Simulation summary

Si (space group Fd-3m), B on Si's site at the 90° Shockley partial, Burgers vector 1/6⟨112⟩, line along ⟨110⟩, glide plane (111), core structure: glide set, with the single-period reconstruction, one defect per 15.4 Å of line
functional: HSE06 on r2SCAN geometries
remark: not checked against measurements
ground-state charge of the core-segregated defect with E_F at the middle of the band gap: -1 e
stable q (bulk site, E_F − E_V = E_g/2): -1 e

the gas-phase ion-pair formation e⁻ + ZnMe(Me-amd) → ZnMe⁺ + Me-amd⁻ + e⁻, Me-amd: N,N'-dimethylacetamidinato
functional: PBE0-D3(BJ)//ωB97X-D3(BJ)
remark: not checked against measurements
thermochemical reaction threshold ΔE(0 K): 9.25 eV

methylated a-SiO2 slab modeling SiOCH, bearing 2.8 Si-CH3 groups and 1.4 OH groups per nm², reaction [C5H9O2]* + Ru(tmm)(CO)3 → [C5H9O2]Ru(tmm)(CO)2* + CO (Ru(tmm)(CO)3 = tricarbonyl(trimethylenemethane)ruthenium) at a full inhibitor layer of pivalic acid (bound by tBuCOOH + OH* → C5H9O2* + H2O; 0.7 per nm²), 1.45 nm² cell, gas at 10 Pa
functional: transition-state theory on rev-vdW-DF2//r2SCAN+rVV10
remark: not checked against measurements; an unconfirmed saddle; one patch of a glass that a learned potential made; the slab may have a lower form; with estimated vibrations
log10(k/s⁻¹) from the adsorbed state at 250 °C: -8.0

Pt4 cluster on Cu(111), lowest form found, unreacted with the surface
functional: GGA-PBEsol
remark: the same calculation in r2SCAN+rVV10 missed its lab check; a larger cell may hold a lower, longer shape; the program warned about an electronic state
average binding energy per atom of the supported cluster, free-atom reference (positive = bound): 5.45 eV

polar o-ZrO2 with 6.25% of the cations replaced by Ce, stress-free, one quasi-random Zr30Ce2O64 cell, single domain, axis 1 the long one and 3 along the polarization as counted from fluorite
functional: GGA-PBEsol
remark: not checked against measurements
piezoelectric stress coefficient e33: -1.66 C m⁻²
piezoelectric stress coefficient e31: -1.50 C m⁻²
piezoelectric stress coefficient e32: -1.80 C m⁻²
piezoelectric stress coefficient e15: -0.21 C m⁻²
piezoelectric stress coefficient e24: 0.78 C m⁻²

interstitial H in amorphous In-Ga-Zn oxide (In:Ga:Zn = 1:3:6), charge -1, as a hydroxyl whose O is bonded to Zn at 2.02 Å, Ga at 2.10 Å, Zn at 2.28 Å, with the next O 2.54 Å from H
functional: r²SCAN
remark: a learned potential made the glass; this method's wavenumbers just missed their lab check
O-H stretching vibration wavenumber without anharmonic correction: 3710 cm⁻¹
bond length d(O-H): 0.967 angstrom
Bader charge on H: 0.54 e

gas-phase reaction SnF2Cl2 → SnFCl2 + F
functional: a collision-limit estimate on ωB97M-V//PBE0-D3(BJ)
remark: not checked against measurements
upper-bound log10 k(p→∞) at 200 °C, with k in s⁻¹: -32.0
upper-bound log10 k(p→∞) at 300 °C, with k in s⁻¹: -23.4
upper-bound log10 k(p→∞) at 400 °C, with k in s⁻¹: -17.3

InGaZnO4 (amorphous), In atom (bonded to 5 O; 3.55 Å from the defect) at interstitial H (charge -1; as a hydroxyl; nearest metals Zn at 2.3 Å, Ga at 2.3 Å, In at 2.6 Å, Ga at 2.7 Å and Ga at 3.2 Å)
functional: r²SCAN
remark: such values missed their lab check, which had only other elements; a learned potential made the glass; it may ionize in a larger cell; metals trap two of the electrons, and in HSE06 such forms are almost never as stable as charge +1; includes a lasting rearrangement of the glass
indium-115 quadrupolar coupling C_Q: 251 MHz
asymmetry parameter η of the electric field gradient tensor: 0.77

[Al(NCS)(H2O)5]²⁺ complex in water, octahedral, singlet, ligand bound by 1 N; ligand, in any protonation state: thiocyanate
functional: B3LYP-D4/C-PCM with no outer waters
max. harmonic vib. freq.: 3801 cm⁻¹

gas-phase reaction ZrI4 → ZrI3 + I
functional: r2SCAN-D4//PBE0-D3(BJ)
remark: not checked against measurements
enthalpy of bond dissociation at 298 K: 328.3 kJ mol⁻¹

bare W(110), reaction HfCp(NMe2)3 → Hf(C5H5)(NMe2)2* + NMe2* (HfCp(NMe2)3 = (cyclopentadienyl)tris(dimethylamido)hafnium), 1.13 nm² cell, gas at 10 Pa
functional: transition-state theory on rev-vdW-DF2//r2SCAN+rVV10
remark: this method missed its lab check on sticking probabilities; crowded by its periodic images; the adsorbed molecule has a nearly broken bond; the product can fall back, so it assumes a further step that takes 1 s; with estimated vibrations
log₁₀ of the net reaction rate per surface site (s⁻¹) at 150 °C, side reactions ignored: -3.2
log₁₀ of the net reaction rate per surface site (s⁻¹) at 250 °C, side reactions ignored: -1.2
log₁₀ of the net reaction rate per surface site (s⁻¹) at 350 °C, side reactions ignored: -1.3
log₁₀ of the net reaction rate per surface site (s⁻¹) at 450 °C, side reactions ignored: -1.4

aqueous cleavage of the Si-O bond of Si(OSi(OH)3)2F-OSi(OH)3 (a cluster model of SiO2) by F⁻, 3 further explicit waters, etchant at 1 mol/L, associative path
functional: PBE0-D3(BJ)/SMD//B3LYP-D4
remark: this method missed its lab check; the change with temperature is unreliable
log10 of the Eyring rate constant per bond (s⁻¹) at 80 °C and 1 M etchant: 0.8

the gas-phase dissociative electron attachment e⁻ + SiF(NH2)2 → SiF(NH2) + NH2⁻
functional: ωB97M-V//ωB97X-D3(BJ)
remark: not checked against measurements
thermochemical reaction threshold ΔE(0 K): 1.67 eV

cubic Mo (space group Im-3m), randomly placed Al atoms on Mo sites, 3.0 per 100 lattice sites
functional: GGA-PBEsol
electronic density of states at the Fermi energy, N(E_F): 0.55 states/(eV atom)

rock-salt AlN doped with 16.7 at.% Sc (cation basis), stress-free, one quasi-random Al40Sc8N48 cell
functional: r2SCAN+rVV10
remark: this method missed its lab check
relative energy with respect to the wurtzite phase: 206.4 meV per formula unit

dissociative electron attachment to gas-phase Ge(OH) giving OH⁻ and Ge
functional: PBE0-D3(BJ)//ωB97X-D3(BJ)
remark: not checked against measurements; an atom's spin-orbit lowering may be too small
thermochemical reaction threshold ΔE(0 K): 2.56 eV

gaseous tris(tert-butyl)gallium (Ga(tBu)3), C atom (bonded to 3 C and Ga; one of 3 alike), isolated molecule
functional: PBEsol ΔSCF on r2SCAN+rVV10 geometries
remark: its lab check passed, but lacked some of these elements
C 1s BE (vs. E_vac, one-point calibration to experiment): 289.70 eV
carbon 1s core-electron binding energy shift (ΔCEBE) from C bonded to 4 H in gaseous CH4: -1.14 eV

gas-phase dissociative ionization e⁻ + ReO3Me → ReO3⁺ + CH3 + 2 e⁻
functional: PBE0-D3(BJ)//ωB97X-D3(BJ)
remark: not checked against measurements
thermochemical reaction threshold ΔE(0 K): 14.08 eV

aqueous reaction of water with the SiGe model cluster Ge(SiH3)3-SiH3 that breaks the Ge–Si bond, 3 further explicit waters, in pure water, direct path with no adduct
functional: LC-ωPBE-D3(BJ)/SMD//B3LYP-D4
remark: this method missed its lab check; the change with temperature is unreliable; ωB97M-V's barriers for Ge and SiGe are far above those from measured etch rates
lg(k/s⁻¹) per bond from Eyring theory in pure H2O at 80 °C: -21.4
lg(k/s⁻¹) per bond from Eyring theory in pure H2O at 160 °C: -16.3

the gas-phase reaction AlMeCl2(C2H4) → AlMeCl2 + C2H4
functional: ωB97M-V//PBE0-D3(BJ)
remark: this method missed its lab check
enthalpy of bond dissociation at 298 K: 44.5 kJ mol⁻¹
reaction Gibbs free energy at 298 K and 1 bar: 4 kJ mol⁻¹
reaction Gibbs free energy at 500 K and 1 bar: -24 kJ mol⁻¹
reaction Gibbs free energy at 700 K and 1 bar: -50 kJ mol⁻¹

amorphous indium gallium zinc oxide with an atomic ratio of In:Ga:Zn = 3:1:2, O atom (bonded to 2 In, 1 Ga and 1 Zn; 3.11 Å from the defect) at interstitial H (charge +1; as a hydroxyl; nearest metals Zn at 2.3 Å, Zn at 2.4 Å, In at 2.6 Å, In at 2.6 Å and In at 2.8 Å)
functional: r²SCAN
remark: not checked against measurements; a learned potential made the glass; without the cell's charged background, about 0.2 eV higher per unit of positive charge; with the core hole its sign may differ
ΔE_B(O 1s, initial state) with respect to the pristine-film O average: 0.11 eV
O 1s binding energy shift in the initial-state approximation, relative to the same atom without the defect: -0.20 eV

rutile TiO2 (space group P42/mnm), vacancy of Ti next to interstitial H, charge -3, atom: Ti with 6 O at 1.81 to 2.11 Å, 2.8 Å from the defect
functional: r²SCAN
ground-state Bader charge of Ti: 2.31 e
change in Ti Bader charge relative to the perfect crystal: -0.03 e

bare Ru(0001) surface, reaction [C2H5O]* + HfCl4 → Cl* + [C2H5O]HfCl3* at a full inhibitor layer of ethanol (bound by EtOH → C2H5O* + ½ H2; 5.7 per nm²), less one molecule per cell,, 1.57 nm² cell
functional: rev-vdW-DF2//r2SCAN+rVV10
remark: not checked against measurements
final-state energy with products adsorbed, relative to reactants at infinite separation: -2.60 eV

gaseous Co(NH2), name: amidocobalt
functional: ωB97X-D3(BJ)
Co–N separation: 1.812 angstrom

an isolated pair of neutral Cr and Rh atoms, lowest electronic state found, head-on collision, by centre-of-mass energy
functional: scalar-relativistic MP2
remark: not checked against measurements; less sure, as one determinant describes the pair poorly
distance of closest approach at 1 eV: 1.624 angstrom

bare Pt(111) surface, (dimethylamino)trimethylsilane adsorbed, 1.07 nm² cell, gas at 10 Pa
functional: transition-state theory on optB88-vdW//r2SCAN+rVV10
remark: not checked against measurements; its electronic state is in doubt
base-10 logarithm of the equilibrium fractional coverage of the intact adsorbate at 250 °C, without reactions: -2.3

hexagonal GaN, substitutional arsenic on the nitrogen site (AsN), in its lowest form at each charge
functional: r²SCAN
remark: not checked against measurements
algebraically smallest eigenvalue of P_ij, the elastic dipole tensor, in the 0 charge state (positive if the crystal expands): 20.9 eV
middle principal value of the elastic dipole tensor P_ij at q = 0 (positive = expands the crystal): 20.9 eV
maximum eigenvalue of the elastic dipole tensor P_ij for q = 0 (positive = expansive): 21.8 eV

InP (space group F-43m), intrinsic stacking fault on (111), under 3% compressive strain along the plane's normal, counting the work against that constant stress
functional: r²SCAN
expansion normal to the fault plane: 0.026 angstrom
electron potential-energy step across the fault, towards the cation face: 0.037 eV

Cl_O in amorphous In-Ga-Zn-O (In:Ga:Zn = 1:3:2), at an O site originally bonded to Ga at 1.84 Å, Zn at 1.98 Å, Ga at 2.01 Å, Zn at 2.16 Å, Fermi level at the conduction band minimum, against ½Cl2 and ½O2
functional: r²SCAN
remark: a learned potential made the glass; not checked against measurements; one site in one model; the ion has left its site, so it's more like an interstitial near a neutral vacancy
formation energy of the defect in the -1 charge state: 3.75 eV

TiSi2 (space group Fddd), N trapped at a vacancy of Si, N next to 1 Si and 3 Ti
functional: RPBE on rescaled r2SCAN geometries
remark: not checked against measurements
vacancy trapping energy of interstitial nitrogen neglecting zero-point energy (positive when trapping is favorable): 1.12 eV
E_b(N–vacancy) for interstitial N (positive = bound, incl. r²SCAN ZPE): 1.14 eV

Rh on Ni's site in amorphous Ni50Zr50, mean over sites
functional: PBEsol on r2SCAN geometries
remark: the same calculation in r2SCAN missed its lab check; a learned potential made the glass; only 1 site gave a value; sites were chosen for an easy hop of the host's atom
E_a(vacancy hop) − E_a(Ni self-hop), from barrier difference minus vacancy binding: -0.01 eV

amorphous HfO2 with 6.7 OH per 100 Å² of surface, reaction OH* + EtSH → SEt* + H2O (EtSH = ethanethiol), 1.19 nm² cell
functional: rev-vdW-DF2//r2SCAN+rVV10
remark: r2SCAN+rVV10 missed its lab check on barriers; an approximate top, which may be no true saddle; one patch of a glass that a learned potential made
activation barrier from the adsorbed state: 0.39 eV
TS energy relative to separated reactants: -0.42 eV